| compound | system | functional | remark | E_ads of the molecule (negative = bound) [eV] |
|---|---|---|---|---|
| methylated amorphous SiO₂ with 2.8 Si-CH₃/nm² and 1.4 OH/nm² (model of SiOCH) | bis(N,N'-diisopropylacetamidinato)cobalt adsorbed on a full inhibitor layer of (dimethylamino)trimethylsilane (bound by SiMe3(NMe2) + H* → SiC3H9* + C2H7N; 0.7 per nm²), 1.45 nm² cell | rev-vdW-DF2//r²SCAN+rVV10 | not checked against measurements; one patch of a glass that a learned potential made; the slab may have a lower form | -0.74 |
| bare molybdenum(110) | Mo(CO)6 adsorbed on a full inhibitor layer of acetic acid (bound by AcOH → C2H3O* + O* + ½ H2; 3.9 per nm²), 1.54 nm² cell | rev-vdW-DF2//r²SCAN+rVV10 | not checked against measurements | -0.45 |